* gaseous SbCl2(SH): PBE0-D3(BJ) Sb-Cl bond distance, center to ligand 2.346 Å, Sb-S bond distance, center to ligand 2.407 Å, q(Sb) of the central atom, IAO 0.95 e, q_Bader(Sb), central atom 1.47 e